Simulation summary

* rhombohedral BaRh2Zn (No. 160), (11-20) slab, 4.4 Å film: r2SCAN+SOC (remark: doubtful) work function φ 3.7 eV
* Y2Pt (Pnma), (001) surface, 13.1 Å film: HSE06 hybrid DFT work function φ 2.7 eV
* trigonal NiP2Si (No. 156), silicon-site tin, 11.1% Sn: PBEsol+DMFT largest paramagnetic-state d-shell local moment at long times 0.076 μB, largest instantaneous d-shell magnetic moment 1.017 μB
* tetragonal FePt14Ti (No. 123), neutral platinum vacancy (site 4 of 5), 32-atom cell, from the pure elements: GGA-PBEsol defect formation enthalpy ΔHf 1.5 eV
* triclinic CdS6Se2Zn7 (No. 1), selenium-site arsenic (next to 4 Zn), 1 in 4: r2SCAN meta-GGA substitutional energy 2.2 eV
* Na2MgCoF6 (R3): r2SCAN meta-GGA ΔEf -3.0 eV/atom
* orthorhombic Br6CsKPb2 (No. 38): DFT-LDA (remark: doubtful: it includes the strain energy of another functional's geometry) excess enthalpy over a mechanical mixture of Cmcm CsPbBr3 and Cmcm KPbBr3 0.838 meV per atom
* scheelite LuO4V, vanadium-site lanthanum, 25% La: GGA-PBEsol net magnetic moment of the simulation cell (spin only) 2 μB, maximum local spin moment 0.535 μB
* TiBi (P4/nmm), sheet, 1 layer: r2SCAN meta-GGA density of electronic states g(E) within roughly 0.2 eV on either side of the Fermi level 0.695 states/eV per atom
* orthorhombic Cu2RbS4V (No. 40), rubidium-site potassium, 1 in 4: r2SCAN+SOC substitutional energy 0.2 eV
* AgBO2 (I-42d), (110) surface, 11.5 Å film: GW (G0W0@r2SCAN) calculated VBM–CBM gap 3.6 eV
* orthorhombic AlAu5Pd6 (No. 71), (0 0 1) slab, 12.4 Å film: r2SCAN meta-GGA mean NN distance 2.640 Å, film thickness measured between the outermost atomic centers 11.12 Å, separation of the closest pair of atoms 2.515 Å
* orthorhombic BrCl2Li2Rb (No. 71): HSE06 hybrid DFT calculated VBM–CBM gap 6.1 eV
* MnTi2O4 (I41/amd): GGA-PBEsol density of electronic states g(E) within roughly 0.4 eV on either side of the Fermi level 0.535 states/eV per atom, degree of spin polarisation around EF -29.73 %, maximum local spin moment 3.772 μB
* YHf2Rh3 (P4/mmm), neutral Rh-on-Hf antisite, 24-atom cell, from the pure elements: r2SCAN+SOC (remark: doubtful: it includes the strain energy of another functional's geometry) defect formation enthalpy ΔHf 1.8 eV
* LiNbO2 (P63/mmc), Ta substituting for Li, 1 in 8: r2SCAN meta-GGA calculated max. energy gap near EF 1.225 eV, calculated HOMO-LUMO gap 0.000 eV